Calculated properties

crystal; space group; functional; remark; result; lab value
ZrFe4As2 (zirconium iron arsenide); P42/mnm; r²SCAN; -; "largest atomic moment 2.63 μB; magnetisation 1.16 T; size of the spin polarisation at Fermi level 52 %; lead of parallel spins over the best other order 53 meV per magnetic atom"; -
GdNi4B; P6/mmm; r²SCAN; -; "largest atomic moment 7.05 μB; magnetisation 1.11 T; size of the spin polarisation at Fermi level 8 %; lead of parallel spins over the best other order 7 meV per magnetic atom"; saturation moment per atom = 1.07 μB
GdCo2Ni2B (gadolinium cobalt nickel boride); Cmm2; r²SCAN; the magnetic order is undecided; "largest atomic moment 7.16 μB; magnetisation 0.79 T; size of the spin polarisation at Fermi level 63 %; lead of parallel spins over the best other order -35 meV per magnetic atom"; -
Gd3ReO7; Cmcm; r²SCAN; the magnetic order is undecided; "largest atomic moment 6.87 μB; magnetisation 0.00 T; lead of parallel spins over the best other order -17 meV per magnetic atom"; -